Calculated properties

Within r2SCAN-D4//ωB97X-D3(BJ), the gas-phase ligand exchange Al(N(CH3)2)3 + Si2H6 → AlH(N(CH3)2)2 + CH3N(CH3)SiH2SiH3 (remark: not checked against measurements) is found to have an enthalpy change from reactants to products at 298 K of 39.1 kJ mol⁻¹.
Within CCSD(T)//ωB97X-D3(BJ), the protonolysis reaction SiClF(CH$_{3}$)$_{2}$(g) + HF(g) → SiClF$_{2}$CH$_{3}$(g) + CH$_{4}$(g) is found to have an enthalpy change from reactants to products at 298 K of -145.0 kJ mol⁻¹.
the protonolysis reaction MoH$_{3}$Cl$_{2}$(g) + H$_{2}$(g) → MoH$_{4}$Cl(g) + HCl(g) was studied in r2SCAN-D4//ωB97X-D3(BJ) (remark: the same calculation in ωB97M-V missed its lab check on transition metals' reaction enthalpies), where its enthalpy change from reactants to products at 298 K equals 151.1 kJ mol⁻¹.
the gas-phase protolysis InCp + CH3SH → In(CH3S) + CpH was studied in CCSD(T)//ωB97X-D3(BJ), where its enthalpy change from reactants to products at 298 K equals 55.6 kJ mol⁻¹.
the gas-phase reaction Mo(MeCp)(CO)(NO) + Si(CH3)(OSiH3)3 → Mo(Si(OSiH3)3)(MeCp)(CH3)(CO)(NO) (second reactant: a molecular model of a methyl; surface modeled: a low-k organosilicate) was studied in PW6B95-D3(BJ)//ωB97X-D3(BJ) (remark: not checked against measurements; the path may end in a higher isomer of the product), where its enthalpy change from reactants to products at 298 K equals -66.6 kJ mol⁻¹.
the gas-phase oxidative addition Ir(CH2CHCH2)(CO)3 + H2 → IrH2(CH2CHCH2)(CO)3 was studied in PW6B95-D3(BJ)//ωB97X-D3(BJ) (remark: the same calculation in ωB97M-V missed its lab check on transition metals' reaction enthalpies), where its enthalpy change from reactants to products at 298 K equals 0.0 kJ mol⁻¹.
Within PBE0-D3(BJ)//ωB97X-D3(BJ), the gas-phase ligand exchange Sc(MeCp)3 + AlCl3 → Sc(MeCp)2Cl + Al(MeCp)Cl2 (remark: not checked against measurements) is found to have an enthalpy change from reactants to products at 298 K of -63.8 kJ mol⁻¹.
Within ωB97M-V//ωB97X-D3(BJ), the ligand-exchange pathway from WH$_{2}$Br$_{3}$ + AlH$_{3}$ to WH$_{3}$Br$_{2}$ + AlH$_{2}$Br in the gas phase (remark: not checked against measurements; strong spin-orbit coupling is left out) is found to have an enthalpy change from reactants to products at 298 K of -50.1 kJ mol⁻¹, a reaction Gibbs energy Δ$_{r}$G at 100 °C and 1 bar of -54.8 kJ mol⁻¹, a reaction Gibbs energy Δ$_{r}$G at 200 °C and 1 bar of -56.7 kJ mol⁻¹, a reaction Gibbs energy Δ$_{r}$G at 300 °C and 1 bar of -58.8 kJ mol⁻¹ and a reaction Gibbs energy Δ$_{r}$G at 400 °C and 1 bar of -60.9 kJ mol⁻¹.
Within CCSD(T)//ωB97X-D3(BJ), the gas-phase protolysis SiHCl(CH3)2 + HCl → SiHCl2CH3 + CH4 is found to have an enthalpy change from reactants to products at 298 K of -93.0 kJ mol⁻¹.
Within PBE0-D3(BJ)//ωB97X-D3(BJ), the gas-phase protolysis Pt(CH3)2(cod) + (CH3)3CNH2 → Pt((CH3)3CNH)(CH3)(cod) + CH4 (cod: 1,5-cyclooctadiene) (remark: the same calculation in ωB97M-V missed its lab check on transition metals' reaction enthalpies) is found to have an enthalpy change from reactants to products at 298 K of -3.3 kJ mol⁻¹.
Within PBE0-D3(BJ)//ωB97X-D3(BJ), the oxidative addition reaction Co(CO)$_{3}$ + CH$_{3}$OH → CoH(CH$_{3}$O)(CO)$_{3}$ in the gas phase (remark: the same calculation in ωB97M-V missed its lab check on transition metals' reaction enthalpies; the path may end in a higher isomer of the product) is found to have an enthalpy change from reactants to products at 298 K of 42.8 kJ mol⁻¹.
the ligand-exchange pathway from AlF$_{3}$ + In(CH$_{3}$)$_{3}$ to Al(CH$_{3}$)F$_{2}$ + In(CH$_{3}$)$_{2}$F in the gas phase was studied in r2SCAN-D4//ωB97X-D3(BJ) (remark: not checked against measurements), where its enthalpy change from reactants to products at 298 K equals 37.8 kJ mol⁻¹.